DFT results

Au₂Ga₂SSe₃ [C2] was studied in r2SCAN meta-GGA, where its mean electronic relative permittivity equals 7.905 and its long-wavelength refractive index (mean over directions) equals 2.812.

Within DFT (PBEsol), LaCuSn [P6₃mc] is found to have a volume of 23.7 Å³ per atom.

Within MACE-MPA-0 (machine-learned potential), Nb₄Ti₂Mo₃ [P-3m1] (remark: without LO-TO splitting) is found to have a top optical phonon of 251 cm⁻¹.

Within PBEsol+DMFT, L12 Ni₃Al (+0.8% (001) biaxial strain) is found to have a theoretical band gap of 0.00 eV. Experimentally, unstrained Ni3Al (Cu3Au type, Pm-3m) has a band gap of 0 eV (a metal, no gap).